Computed values

DFT-PBEsol gives the band of the torsion of CH3 bonded to N (mixed with the skeletal bend at N bonded to two C and Si; one mode per cell) at the reacting site after the step Hf-O-H* + SiH(NMe2)3 → Hf-O-SiH(NMe2)2* + HNMe2 (earlier: HfCl4 binds at O-H and loses Cl as HCl, then H2O replaces the grafted group's Cl with OH, releasing HCl (three times)) on low-cristobalite SiO2(101) (single-silanol coverage: 4.9 nm⁻²) (in-plane cell area of 1.6 nm²) (remark: such values missed their lab check in r2SCAN+rVV10; the product may have lower forms) a harmonic wavenumber of 275 cm-1.